{"formula": "RhTaP", "sg": "Pnma, #62", "case": "r2SCAN-optimized geometry with lattice parameters b < a < c", "xc": "LAK", "ρ₀λ product along a (constant mean free path approximation) [×10⁻¹⁶ Ω m²]": 16.9, "product of bulk resistivity and electron mean free path for current along b, with constant mean free path [×10⁻¹⁶ Ω m²]": 16.0, "ρ₀λ product along c (constant mean free path approximation) [×10⁻¹⁶ Ω m²]": 14.7, "resistivity-mean free path product ρλ in the constant-λ approximation (from the orientationally averaged conductivity) [×10⁻¹⁶ Ω m²]": 15.8}